First-principles data

Within HSE06-D3(BJ)//r²SCAN+rVV10, the reaction O-H* + Cu(hfac)2 → O-Cu(hfac)* + Hhfac (Cu(hfac)2 = bis(hexafluoroacetylacetonato)copper) on amorphous SiO2 with 4.1 OH per nm² (2.90 nm² cell) (remark: r2SCAN+rVV10 missed its lab check on barriers; one patch of a glass that a learned potential made; the slab has a lower form) is found to have an E_a from the adsorbed state of 0.93 eV and a transition-state level, with the zero of energy at the separated reactants of -0.34 eV.
The reaction F* + Hf(OtBu)4 → OtBu* + HfF(OtBu)3 (Hf(OtBu)4 = tetrakis(tert-butoxo)hafnium) on amorphous Si3N4 with 4.3 × 10¹⁴ F/cm² and 4.3 × 10¹⁴ NH/cm² (1.16 nm² periodic slab model) was studied in rev-vdW-DF2//r²SCAN+rVV10 (remark: r2SCAN+rVV10 missed its lab check on barriers; crowded by its periodic images; its edge-sharing tetrahedra may be unusually reactive; one patch of a glass that a learned potential made; the slab has a lower form), where its E_a from the adsorbed state equals 1.30 eV and its transition-state level, with the zero of energy at the separated reactants equals 0.21 eV.
Within rev-vdW-DF2//r²SCAN+rVV10, the reaction N-H* + Ru(EtCp)2 → N-Ru(EtCp)* + EtCpH (Ru(EtCp)2 = bis(ethylcyclopentadienyl)ruthenium) on theta-TaN(0001), NH-terminated, with NH filling all sites of the next N layer (0.89 nm² periodic slab model) (remark: r2SCAN+rVV10 missed its lab check on barriers; a structure isn't fully relaxed; crowded by its periodic images; its electronic state is in doubt) is found to have an E_a from the adsorbed state of 3.36 eV and a transition-state level, with the zero of energy at the separated reactants of 2.48 eV.
The reaction Ge-H* + MoO2Cl2 → Ge-(MoO2Cl2·H)* on Ge(100)-(2×1), with one H on each dimer atom (1.28 nm² cell) was studied in HSE06-D3(BJ)//r²SCAN+rVV10 (remark: r2SCAN+rVV10 missed its lab check on barriers), where its E_a from the adsorbed state equals 0.79 eV and its transition-state level, with the zero of energy at the separated reactants equals 0.12 eV.